[SevenNet-0 (machine-learned potential)] cubic ordered Sc₃Si₀.₅Ge₀.₅C (Fm3̄m), under biaxial strain of +1.6% in the (001) plane: softest optical mode frequency at q = 0 (negative if unstable) = -108.9 cm^-1
[PBEsol] tetragonal Al₂B₃N₅ (I4̄m2), under 8 GPa pressure: softest optical mode frequency at q = 0 (negative if unstable) = 200.7 cm^-1, mean electronic dielectric constant ε∞ = 4.778, polarization-averaged long-wavelength refractive index = 2.186, ne − no = -0.016
[PBEsol] Y2Cu2GeSn (P3m1): softest optical mode frequency at q = 0 (negative if unstable) = 101.6 cm^-1
[r2SCAN] monoclinic ordered In₀.₄Sc₀.₆N (C2/m): softest optical mode frequency at q = 0 (negative if unstable) = 131.0 cm^-1
[HSE03] tetragonal BaCa₂Y (P4/mmm): softest optical mode frequency at q = 0 (negative if unstable) = 54.10 cm^-1
[PET-OMat-S (machine-learned potential)] rhombohedral In₄AlNSb₄ (R3m): softest optical mode frequency at q = 0 (negative if unstable) = 23.62 cm^-1
[r2SCAN] hexagonal Al₅C₃N (P6₃mc), [112̄0] axis strained by +1%, remaining dimensions unchanged: softest optical mode frequency at q = 0 (negative if unstable) = 84.40 cm^-1, mean electronic dielectric constant ε∞ = 6.512, polarization-averaged long-wavelength refractive index = 2.552
[PBEsol] orthorhombic Ba₂GeO₄ (Ama2), constrained to the Sr₂GeO₄ lattice: softest optical mode frequency at q = 0 (negative if unstable) = 46.90 cm^-1, mean electronic dielectric constant ε∞ = 3.881, polarization-averaged long-wavelength refractive index = 1.970 [observed: unstrained Ba2GeO4 (orthorhombic, Pnma): refractive index = 1.87 (at 589 nm, greatest principal value)]
[SevenNet-0 (machine-learned potential)] orthorhombic La₃As₂S (Immm): softest optical mode frequency at q = 0 (negative if unstable) = 66.44 cm^-1
[PBEsol] triclinic ordered BaTeSe₀.₅S₀.₅ (P1), under biaxial strain of +1.2% in the (001) plane: softest optical mode frequency at q = 0 (negative if unstable) = 30.43 cm^-1
[r2SCAN+rVV10] rhombohedral MnS₂ (R3̄m): softest optical mode frequency at q = 0 (negative if unstable) = 262.9 cm^-1
[HSE06] V5Pd (Cmmm), at 4.5 GPa: softest optical mode frequency at q = 0 (negative if unstable) = 155.5 cm^-1
[PET-OMAD-S (machine-learned potential)] orthorhombic Ag₈CuNi (Cmmm), under biaxial strain of +3% in the (001) plane: softest optical mode frequency at q = 0 (negative if unstable) = 56.59 cm^-1
[HSE06] LaAlGe2 (P-3m1): softest optical mode frequency at q = 0 (negative if unstable) = 69.98 cm^-1
[r2SCAN+D3(BJ)] rhombohedral NbS₂ (R3̄m), under 1 GPa pressure: softest optical mode frequency at q = 0 (negative if unstable) = 226.0 cm^-1
[PET-OMat-S (machine-learned potential)] orthorhombic TaNi₅ (Cmmm), under biaxial strain of -2.25% in the (001) plane: softest optical mode frequency at q = 0 (negative if unstable) = 143.6 cm^-1